DFT results

With SevenNet-l3i5 (machine-learned potential), we obtain for TaNbV4 (F-43m) a formation energy per atom of -0.1 eV atom⁻¹.

With PBEsol, we obtain for tetragonal Au1 Cu2 S2 (I4/mmm) a calculated density of 7.898 g/cm^3, a ⟨dNN⟩ of 2.332 Å, a length of lattice vector a of 3.301 Å, a cell parameter along the c axis of 14.98 Å and an average distance from Cu to its 4 nearest neighbors of 2.335 Å.

With r²SCAN, we obtain for monoclinic Mg1 Ni1 Pd1 Si2 Sr1 (P2/m) (1:1 superlattice) an average distance from Ni to its 7 nearest neighbors of 2.489 Å and an average distance from Pd to its 7 nearest neighbors of 2.604 Å.

With PET-OMat-S (machine-learned potential), we obtain for tetragonal Ca1 Cs2 Mg1 Sb2 (P-4m2) an arithmetic mean of the Voigt and Reuss shear moduli of 11.03 GPa, an isotropic Young's modulus in the Voigt–Reuss–Hill (VRH) scheme of 27.29 GPa, a single-crystal elastic constant C11 of 39.49 GPa, a single-crystal elastic constant C12 of 8.15 GPa, a single-crystal elastic constant C13 of 9.96 GPa and a single-crystal elastic constant C33 of 23.81 GPa.

Calculations on monoclinic S2 Se2 Ti1 Zr1 (P2/m) (2:2 superlattice) with r2SCAN+D3(BJ) yield a calculated density of 4.486 g/cm^3, a ⟨dNN⟩ of 2.501 Å, a length of lattice vector a of 6.248 Å, a cell parameter along the b axis of 3.609 Å, a cell parameter along the c axis of 11.86 Å and a lattice angle β of the conventional cell of 90.10 degrees.

Calculations on trigonal K6 O1 Se2 (P-3m1) with r²SCAN yield a strong-absorption onset (α = 10 μm⁻¹) of 3.236 eV, an optical reflectance for 589 nm light of 12.37 %, a 589 nm refractive index of 2.085, an extinction coefficient at 589 nm of 0.011, a 193 nm refractive index of 1.374 and an extinction coefficient at 193 nm of 1.520.

Calculations on orthorhombic Al1 Zr2 (Cmcm) with PET-MAD-S 1.6 (machine-learned potential) yield a cell volume per atom of 21 Å3/atom.

With PBEsol, we obtain for monoclinic Ge1 S2 Sc4 Sn1 (P2/c) (2:2 superlattice) a density of states within about 0.4 eV of the Fermi energy of 0.558 states/eV per atom.